crystal & system & method & remark & thermochemical threshold at 0 K [eV] \\
\hline
gas-phase dissociative electron attachment e⁻ + GaMeI → GaI⁻ + CH3 & - & PBE0-D3(BJ)//ωB97X-D3(BJ) & not checked against measurements & 0.43 \\
the gas-phase ion-pair formation e⁻ + TeOF4 → TeOF3⁺ + F⁻ + e⁻ & - & r²SCAN-D4//ωB97X-D3(BJ) & not checked against measurements; a ground state's spin is unsure & 11.00 \\
the gas-phase ion-pair formation e⁻ + BCl2(NCO) → BCl(NCO)⁺ + Cl⁻ + e⁻ & - & CCSD(T)//ωB97X-D3(BJ) & not checked against measurements & 8.49 \\
the gas-phase dissociative electron attachment e⁻ + Al(vinyl)Cl → AlCl⁻ + C2H3 & - & r²SCAN-D4//ωB97X-D3(BJ) & not checked against measurements & 1.59 \\
the gas-phase dissociative electron attachment e⁻ + Hf(O)H → HfO⁻ + H & - & PBE0-D3(BJ)//ωB97X-D3(BJ) & not checked against measurements & 1.62 \\
gas-phase EI fragmentation pathway CClBrI$_{2}$ + e⁻ → CClBrI + I⁺ + 2e⁻ & - & PBE0-D3(BJ)//ωB97X-D3(BJ) & - & 11.89 \\
reaction CoF$_{2}$Cl(g) + e⁻ → CoFCl⁺(g) + F⁻(g) + e⁻ & - & CCSD(T)//ωB97X-D3(BJ) & not checked against measurements & 10.49 \\
gas-phase ion-pair formation e⁻ + SnMe3Br → SnMe2Br⁺ + CH3⁻ + e⁻ & - & ωB97M-V//ωB97X-D3(BJ) & not checked against measurements & 9.79 \\
the gas-phase dissociative electron attachment e⁻ + InH3(CO) → InH2(CO) + H⁻ & - & B2GP-PLYP-D3(BJ)//ωB97X-D3(BJ) & not checked against measurements & 2.49 \\
the gas-phase dissociative ionization e⁻ + Sn(dmamp)2 → Sn(dmamp) + dmamp⁺ (rearranged) + 2 e⁻ & dmamp: 1-dimethylamino-2-methyl-2-propoxo & PBE0-D3(BJ)//ωB97X-D3(BJ) & not checked against measurements & 8.58 \\
the gas-phase dissociative electron attachment e⁻ + PbMe4 → PbMe3 + CH3⁻ & - & PBE0-D3(BJ)//ωB97X-D3(BJ) & not checked against measurements & 2.44 \\
dissociative electron attachment to gas-phase SiH$_{3}$(NiPr$_{2}$) producing SiH$_{3}$⁻ and NiPr$_{2}$ & - & ωB97M-V//ωB97X-D3(BJ) & not checked against measurements & 2.34 \\
dissociative ionization of gas-phase TiFCl$_{2}$ by electron impact to give TiFCl⁺ + Cl + 2e⁻ & - & PBE0-D3(BJ)//ωB97X-D3(BJ) & not checked against measurements; an electronic state is unsure & 12.60 \\
ion-pair dissociation of gaseous In(SiH$_{3}$) into In⁺ and SiH$_{3}$⁻ by electron impact & - & ωB97M-V//ωB97X-D3(BJ) & not checked against measurements & 6.38 \\
gas-phase dissociative ionization e⁻ + TiCpMe2 → TiCpMe⁺ + CH3 + 2 e⁻ & - & ωB97M-V//ωB97X-D3(BJ) & not checked against measurements & 8.70 \\
the gas-phase dissociative ionization e⁻ + OAc → CH3CO⁺ + O + 2 e⁻ & parent molecule: the neutral radical of the acetato ligand & CCSD(T)//ωB97X-D3(BJ) & not checked against measurements & 11.24 \\